Simulation summary

At the r2SCAN+rVV10 level, KOsCl6 (C2/m) shows a maximum on-site magnetic moment of 1.55 μB, a saturation magnetic polarisation Js of 0.00 T and a ferromagnetic stabilization energy relative to the lowest competing magnetic order of -28 meV per magnetic atom.